First-principles data

BiRuSe (P21/c)
functional: r²SCAN
u_rms(Se) along a at 298 K: 0.065 Å
√⟨u_b²⟩ of Se at 298 K: 0.064 Å
rms displacement of Se along c at 298 K: 0.064 Å